{"formula": "NaMnV2Se4", "sg": "R-3m, #166", "xc": "DFT-r2SCAN", "enthalpy of formation [eV per atom]": -1.06}
{"formula": "Cr2H3(NH2)3", "sg": "Cmm2, #35", "xc": "r²SCAN+rVV10", "enthalpy of formation [eV per atom]": -0.31}
{"formula": "Nb2PbC", "sg": "P-3m1, #164", "xc": "DFT-r2SCAN", "enthalpy of formation [eV per atom]": -0.36}
{"formula": "Ac2TiMoO6", "sg": "P2_1/c, #14", "xc": "r²SCAN+U", "enthalpy of formation [eV per atom]": -3.25}
{"formula": "Hf2TcCu", "sg": "Fm-3m, #225", "xc": "DFT-r2SCAN", "enthalpy of formation [eV per atom]": -0.36}
{"formula": "Na2CuTe2", "sg": "I4/mmm, #139", "xc": "r²SCAN+rVV10", "enthalpy of formation [eV per atom]": -0.61}
{"formula": "Gd3SbO3", "sg": "C2/m, #12", "xc": "DFT-r2SCAN", "enthalpy of formation [eV per atom]": -3.03}
{"formula": "V3GeH2", "sg": "Ama2, #40", "xc": "DFT-r2SCAN", "enthalpy of formation [eV per atom]": -0.31}
{"formula": "URuSb2", "sg": "P4/nmm, #129", "xc": "DFT-r2SCAN", "enthalpy of formation [eV per atom]": -0.52}
{"formula": "ZrPd2Zn", "sg": "P63/mmc", "case": "no spin", "xc": "DFT-r2SCAN", "enthalpy of formation [eV per atom]": -0.68}
{"formula": "W2CoNiSi2", "sg": "Cmcm", "xc": "DFT-r2SCAN", "enthalpy of formation [eV per atom]": -0.39}
{"formula": "MnPd3O4", "sg": "Cmmm, #65", "xc": "DFT-HSE06", "enthalpy of formation [eV per atom]": -0.87}
{"formula": "Na2Mn2BiAs", "sg": "P4mm, #99", "xc": "r²SCAN+rVV10", "enthalpy of formation [eV per atom]": -0.48}
{"formula": "CdCrF4", "sg": "P2_1/c, #14", "xc": "r²SCAN+U", "enthalpy of formation [eV per atom]": -2.57}
{"formula": "GdCoF6", "sg": "R-3, #148", "xc": "DFT-r2SCAN", "enthalpy of formation [eV per atom]": -3.21}
{"formula": "Li5Mg3MoO8F", "sg": "P31m, #157", "xc": "DFT-r2SCAN", "enthalpy of formation [eV per atom]": -2.58}
{"formula": "USbS", "sg": "P4/nmm, #129", "xc": "DFT-r2SCAN", "enthalpy of formation [eV per atom]": -1.31}
{"formula": "Li2MnF4", "sg": "Cmmm, #65", "xc": "DFT-r2SCAN", "enthalpy of formation [eV per atom]": -2.93}
{"formula": "CuNiCl3", "sg": "Cmcm, #63", "xc": "DFT-PBE", "enthalpy of formation [eV per atom]": -0.50}
{"formula": "BaAuBO3", "sg": "C2/c", "xc": "DFT-r2SCAN", "enthalpy of formation [eV per atom]": -2.24}
{"formula": "MnCl3", "sg": "C2/m", "xc": "r²SCAN+U+rVV10", "enthalpy of formation [eV per atom]": -1.25}
{"formula": "Cu3BSe4", "sg": "I-42m, #121", "xc": "HSEsol", "enthalpy of formation [eV per atom]": -0.21}
{"formula": "LiGaS2", "sg": "I-42d, #122", "xc": "r²SCANh", "enthalpy of formation [eV per atom]": -1.22}
{"formula": "LaMoN3", "sg": "P4mm", "xc": "r²SCAN+D4", "enthalpy of formation [eV per atom]": -1.15}